Computed values

Formula; Case; Method; Remark; ⁶⁷Zn quadrupole coupling constant (C_Q) [MHz]; EFG asymmetry parameter η
amorphous-phase InGaZnO4; "Zn atom (bonded to 4 O; 3.41 Å from the defect) at interstitial H (charge -1; as a hydroxyl; nearest metals Zn at 2.3 Å, Ga at 2.5 Å, Zn at 2.8 Å, Ga at 2.9 Å and Ga at 3.2 Å)"; DFT-r2SCAN; "such values missed their lab check; a learned potential made the glass; it may ionize in a larger cell; metals trap two of the electrons, and in HSE06 such forms are almost never as stable as charge +1; includes a lasting rearrangement of the glass"; 31.7; 0.78